1. monoclinic Cr2 Se6 V3 (C2/m, monoclinic): HSE06 calculated E_g^dir 1.25 eV
2. Cs2AgBSe4 (P-1): HSE06 calculated E_g^dir 2.26 eV
3. tetragonal Ga2 Sb4 Si1 Zn1 (I-42m, tetragonal): HSE06+D3 calculated E_g^dir 1.29 eV, crystal density 5.54 g/cm3, E_compound − E_competing phases 32 meV per atom
4. rhombohedral K1 Pt2 S3 (R-3m, rhombohedral): HSE06 calculated E_g^dir 2.12 eV
5. TmS2 (P21/c): HSE06 (remark: 4f levels left out) calculated E_g^dir 1.99 eV
6. monoclinic Cd1 Cl1 O2 Tl1 (C2/m, monoclinic): HSE06 calculated E_g^dir 2.23 eV, crystal density 7.04 g/cm3, E_compound − E_competing phases 14 meV per atom
7. rhombohedral Ca3 K1 O6 Os1 (R-3c, rhombohedral): r2SCAN calculated E_g^dir 1.35 eV
8. Tl4SnTe3 (R-3m): HSE06 calculated E_g^dir 0.58 eV
9. PbS2O7 (C2/c): r2SCANh calculated E_g^dir 6.24 eV, calculated E_g (with SOC) 5.50 eV, crystal density 3.46 g/cm3
10. tetragonal Cl6 Cs2 Ir1 (I4/mmm, tetragonal): r2SCAN+rVV10 calculated E_g^dir 0.21 eV
11. trigonal F3 Hf1 O1 Rb1 (P-3m1, trigonal): HSE06 calculated E_g^dir 6.87 eV, crystal density 6.30 g/cm3, E_compound − E_competing phases 168 meV per atom
12. orthorhombic Bi1 F1 O2 Pb1 (Pnma, orthorhombic): HSE06 calculated E_g^dir 4.13 eV
13. K2ICl (P4/mmm): HSE06 calculated E_g^dir 4.47 eV
14. tetragonal Au3 Nb1 Te4 (P-42m, tetragonal): HSE06 calculated E_g^dir 0.44 eV
15. tetragonal Ba₂MnO₄F₂·H₂O (P-42₁m, tetragonal): r2SCAN+U calculated E_g^dir 0.65 eV
16. monoclinic Ba1 Cs2 I6 Sr1 (C2/m, monoclinic): HSE06 calculated E_g^dir 4.77 eV